surface reaction CHCHO_ads → C2H2_ads + O_ads on single-crystal Ru(0001) by harmonic transition-state theory on RPBE//rev-vdW-DF2 -> lg(k_fwd/s⁻¹) at 200 °C 0.9, lg(k_fwd/s⁻¹) at 300 °C 2.9, lg(k_fwd/s⁻¹) at 400 °C 4.4, log10 of the reverse reaction rate per site in s⁻¹ at unit coverages and 300 °C -4.9
ScF3 bulk (space group Pm-3m), etch reaction ScF3(s) + 2 PMe3(g) → ScF3(PMe3)2(g) by ωB97M-V//r2SCAN+rVV10 (remark: only r2SCAN+rVV10 has a lab check's verdict) -> overall reaction energy, normalised to the number of atoms removed 1.68 eV
Na single atom on a free-standing 1H-MoS2 monolayer with a single O-for-S substitution in the top S layer, adsorption from the upper side, relaxed by r2SCAN+rVV10 (remark: the spin state depends on the k-mesh) -> site-projected moment of Na (Hirshfeld scheme) 0.00 Bohr magnetons, M_tot 1 Bohr magnetons
a-In–Ga–Zn–O with cation ratio In:Ga:Zn = 5:1:3, In atom (bonded to 5 O; to 6 O without the defect; 2.62 Å from the defect) at an O vacancy (charge 0; the missing O was bonded to 2 In and 2 Zn; nearest metals In at 1.4 Å, Zn at 1.8 Å, Zn at 2.6 Å, In at 2.6 Å and Zn at 3.1 Å) by r2SCAN meta-GGA (remark: such values missed their lab check, which had only other elements; a learned potential made the glass) -> indium-115 quadrupolar coupling C_Q 174 MHz, quadrupolar asymmetry 0.14
complex of one oxygen vacancy and 2 fluorine atoms near the a-HfO2/a-InGa3Zn2O8 interface, 1.0 Å from interface 1 on the amorphous HfO2 side by r2SCAN meta-GGA (remark: one site in one model; not checked against measurements) -> binding energy of 2 F relative to free atoms (positive = bound), in charge state +1 before and after 9.98 eV, binding energy of 2 F relative to free atoms (positive = bound), in charge state 0 before and after 13.42 eV
C2H6(ads) → C2H5(ads) + H(ads) on Ti5Si3(0001) with mixed Si/Ti termination by harmonic transition-state theory on RPBE//rev-vdW-DF2 (remark: the program warned about an electronic state; its magnetic state may differ from rev-vdW-DF2's; the reactant is unbound in this method, so this means little) -> lg(k_fwd/s⁻¹) at 200 °C 4.5, lg(k_fwd/s⁻¹) at 300 °C 5.7, lg(k_fwd/s⁻¹) at 400 °C 6.6
[WO2(C6H4O2)(OH)(H2O)]- (solvent: water), distorted octahedral, singlet, ligand bound by 2 phenolic O; ligand, in any protonation state: catecholate by ωB97M-V/SMD//B3LYP-D4 with no outer waters -> lowest Wiberg bond order from W to the ligand's phenolic O 0.46, highest Wiberg bond order from W to the ligand's phenolic O 0.63, smallest W–O(oxo) WBI 1.58, maximum W–O(oxo) Wiberg bond index (WBI) 1.60, Wiberg index for the tungsten–hydroxide bond 0.77, WBI(W–OH₂) 0.14
the asymmetric 90° grain boundary (1 0 -3)/(-5 3 6) in Os2Al3-type Ru2Al3 by r2SCAN meta-GGA (remark: not checked against measurements) -> γ_GB 1.67 J m-2
gas-phase reaction CH3C(CH2)OH → CH3C(CH2)O + H by a collision-limit estimate on PBE0-D3(BJ) with Lindemann falloff (remark: not checked against measurements) -> log10 of an upper bound on the rate constant in s⁻¹ at 300 °C, in 100 Pa of N2 -13.8
TaN (space group P-6m2), free-standing 0.57 nm diameter [10-10] nanowire, 12 atoms per repeat, as Ta6N6, 300 K, current along the wire by r2SCAN meta-GGA (remark: not checked against measurements; magnetic here, unlike the bulk, perhaps spuriously; not relaxed again in its lowest spin state; another spin state competes) -> ballistic-limit conductance (chemical potential shift Δμ = -0.2 eV) 0.624 G₀, ballistic-limit conductance (chemical potential shift Δμ = -0.1 eV) 0.378 G₀, ballistic-limit conductance (chemical potential shift Δμ = +0.1 eV) 0.528 G₀, ballistic-limit conductance (chemical potential shift Δμ = +0.2 eV) 1.06 G₀
a-In-Zn-O (cation ratio In:Zn = 1:3), Zn atom (bonded to 4 O; 3.06 Å from the defect) at an O vacancy (charge 0; the missing O was bonded to 2 In and 1 Zn; nearest metals Zn at 1.6 Å, In at 1.9 Å, In at 2.3 Å, Zn at 2.7 Å and Zn at 3.1 Å) by r2SCAN meta-GGA (remark: such values missed their lab check; a learned potential made the glass; it may ionize in a larger cell) -> nuclear quadrupole coupling constant C_Q of ⁶⁷Zn -27.2 MHz, quadrupolar asymmetry 0.48
NiAl (space group No. 221), (2 -1 1)-oriented surface, unreconstructed, vicinal to Al-ended (100), third lowest-energy edge termination in PBEsol at midway chemical potentials, whose least coordinated atom is Al with 4 neighbours, with 1 more Al atom per period than the crystal and its terraces would have by r2SCAN+rVV10 on rescaled PBEsol geometries (remark: not checked against measurements) -> electron work function 4.53 eV
hydroxylated alpha-Al2O3 (0001) carrying 15.3 × 10¹⁴ bridging OH/cm², band of the Mo-Cl stretch of Cl bonded to Mo (2 modes per cell) at the reacting site after the step O-H* + MoCl5 → O-MoCl4* + HCl, 1.4 nm² surface cell by rev-vdW-DF2 (remark: the product may have lower forms) -> bond length averaged over the stretching bonds 2.342 Å
cuprite Cu2O, P_{Cu} center, atoms exchanged with reservoirs of the pure elements by r2SCAN with HSE06 band edges (remark: not checked against measurements) -> midgap formation energy 0.85 eV, most stable charge state with the Fermi level at midgap -1 e
two-atom system of uncharged Nb and Os in free space, collision treated classically, repulsive wall only, lowest state found, as a function of relative translational energy by scalar-relativistic CCSD(T) (remark: not checked against measurements; less sure, as one determinant describes the pair poorly) -> cross section for momentum transfer at an energy of 100 eV 4.69 Å², cross section for momentum transfer at an energy of 300 eV 3.23 Å², cross section for momentum transfer at an energy of 1000 eV 1.93 Å², cross section for momentum transfer at an energy of 3000 eV 1.08 Å²
amorphous In-Ga-Zn oxide (In:Ga:Zn = 1:3:2), O atom (neighbours Ga at 1.85 Å (which has 4 O), Ga at 1.88 Å (4 O), In at 2.12 Å (5 O); 3.12 Å from the defect) at an O vacancy (charge +2; the missing O was bonded to 1 In and 2 Ga; nearest metals Ga at 2.2 Å, In at 2.6 Å, Ga at 3.0 Å, Zn at 3.4 Å and In at 3.5 Å), 1 eV broadening, energy scale calibrated to ZnO's measured peak by r2SCAN with half a core hole (remark: not checked against measurements; a learned potential made the glass; includes a lasting rearrangement of the glass) -> absolute height of the 1st of 4 peaks in the oxygen K-edge absorption spectrum 0.95 Mb, O K-edge absorption cross section at the 2nd of 4 peaks 1.11 Mb, O K-edge NEXAFS cross section at the 3rd of 4 maxima 1.24 Mb, photoabsorption cross-section σ at O K-edge peak 4 of 4 0.53 Mb
copper (111) surface, bare before adsorption, with 1.5 × 10¹⁴ Br atoms/cm² adsorbed, reaction 1/2 Br2(g) → Br(surface), 0.66 nm² supercell by r2SCAN+rVV10 (remark: this method missed its lab check) -> mean energy of reaction for building up this coverage from zero -2.17 eV
SrAs3 (space group No. 12), r²SCAN geometry, cell setting with c < b < a by r2SCAN + SOC (remark: without dispersion, so weakly bound layers or chains may lie too far apart; its Fermi surface is small, so slight doping could change this greatly) -> resistivity × mean free path (constant MFP, based on direction-averaged conductivity) 346 ×10⁻¹⁶ Ω m²
N* on Mo(321) by rev-vdW-DF2 -> adsorbate net charge from Bader charge analysis -1.22 e, adsorption-induced work function shift Δφ for a surface area of 1.11 nm² per adsorbate 0.14 eV, top harmonic vibrational frequency of the adsorbed species 543 cm-1
the gas-phase dissociation Ir(SiH3)(CO)⁺ (rearranged) → Ir(SiH3) + CO⁺ by ωB97M-V//ωB97X-D3(BJ) (remark: not checked against measurements; includes a large, rough spin-orbit shift; unsure, as CCSD(T) disagrees) -> dissociation energy D_0 9.03 eV
zinc-blende Ge0.5Si0.5, Re_{Ge} center by HSE06 hybrid DFT (remark: spin-orbit coupling matters here, and is left out; less sure for a partly filled d or f shell) -> (-/0) level relative to the valence band maximum 0.10 eV, (-/0) level's depth below the conduction band minimum 0.99 eV
W on the Ni site at the (110) twin boundary in MnP-type NiSi, Ni substitutional site, 2.7 Å off the boundary plane, 1 solute/0.68 nm² by r2SCAN meta-GGA (remark: not checked against measurements) -> energy of the segregated solute minus that of the solute on a substitutional site in bulk NiSi -0.21 eV
gas-phase dissociation SnH(OMe)3 → SnH(OMe)2 + OCH3 by r2SCAN-D4//ωB97X-D3(BJ) (remark: not checked against measurements) -> BDE at 0 K 2.95 eV
conversion of adsorbed Ti(N(CH3)2)2Cl2 and AlH(CH3)2 species into adsorbed Ti(N(CH3)2)2Cl and AlH(CH3)2Cl species on γ-TiAl(110) with Al termination by rev-vdW-DF2 (remark: the saddle is only one stage's, and another may be higher; DFT didn't follow the whole path) -> d(Ti–Cl) at the transition state for the bond being cleaved 2.40 Å, Cl-Al bond length in the transition state (forming bond) 3.09 Å, imaginary frequency of the transition state (magnitude, rigid slab) 82 cm-1, net Bader charge of the adsorbate at the transition state -1.84 e, zero-point energy correction to the forward activation energy 0.03 eV
antiparallel bilayer SnSe2 with AbC AcB stacking, under +4% biaxial strain, stacking listed bottom to top, anions in uppercase by rev-vdW-DF2 (remark: not checked against measurements) -> valence band maximum with respect to the top-surface vacuum level -6.126 eV, conduction band edge with respect to the vacuum level above the slab -5.670 eV
CH3C(ads) → CH2C(ads) + H(ads) on IrAl(110) with mixed Al/Ir termination by rev-vdW-DF2 -> d(C–H) at the transition state for the bond being cleaved 1.53 Å, imaginary frequency of the transition state (magnitude, rigid slab) 658 cm-1, net Bader charge of the adsorbate at the transition state -0.84 e, zero-point energy correction to the forward activation energy -0.11 eV
W(110) (clean surface), surface W atom (bonded to H and 10 W; level with the adsorbate-free surface's top heavy atom; one of 3 alike) beside reacted H2 (split into 2 × H (on W)), 0.88 nm⁻² coverage by PBEsol ΔSCF on r2SCAN+rVV10 geometries (remark: its lab check passed, but had no case like this; other products may be lower) -> W 4f7/2 binding energy (referenced to the Fermi level, calibrated to one measured line) 31.22 eV, XPS chemical shift of W 4f7/2 from the substrate component -0.17 eV
alpha-quartz SiO2, N_{O}–H_{i}, lowest-energy structure taken separately for each charge by DD-r2SCAN (remark: not checked against measurements) -> (0/+) level relative to the valence band maximum 2.96 eV, d(E_T − E_V)/dp, +1/0 level 21 meV/GPa, pressure coefficient of E_C − ε(+1/0) 108 meV/GPa
gas-phase dissociative ionization e⁻ + BMe2Br → BMeBr⁺ + CH3 + 2 e⁻ by PBE0-D3(BJ)//ωB97X-D3(BJ) (remark: not checked against measurements) -> thermodynamic threshold energy at 0 K 11.05 eV
Re(0001) with 8.6×10¹⁴ cm⁻² O adsorbed on the terrace, etch step *ReO + *O → ReO2(g) (the Re is an adatom, and takes O from the terrace), 1.05 nm² supercell by r2SCAN+rVV10 -> r(Re-O) at the TS, bond formed 2.89 Å, length of the shortest of 3 scissile Re-O bonds in the transition-state geometry 2.02 Å, Re–O separation at the saddle point (longest of 3 bonds broken in the reaction) 2.06 Å, lower bound on the magnitude of the transition-state imaginary frequency 36 cm-1
c-Si, Bi_{Si}–N_{Si}, charge 0, C3v symmetry, local vibrational mode: the only one, 2-fold degenerate by r2SCAN meta-GGA -> harmonic frequency 662 cm-1, vibrational wavenumber in the harmonic approximation using a cell with 64 sites and a single k point 677 cm-1, harmonic wavenumber after ¹⁴N → ¹⁵N isotopic substitution at the defect N atom 645 cm-1
amorphous InGaZnO4 with a low mass density of 5.53 g cm⁻³, Zn atom (bonded to 4 O; 3.29 Å from the defect) at interstitial H (charge +1; as a hydroxyl; nearest metals Ga at 2.3 Å, In at 2.8 Å, In at 2.9 Å, In at 3.2 Å and In at 3.3 Å) by r2SCAN meta-GGA (remark: not checked against measurements; a learned potential made the glass; without the cell's charged background, about 0.2 eV higher per unit of positive charge; with the core hole its sign may differ) -> Zn 1s XPS binding energy shift (initial-state approximation) referenced to the mean of all Zn sites in the defect-free film 0.18 eV, initial-state Zn 1s core-level shift (CLS) from the same atom's binding energy in the pristine structure 0.23 eV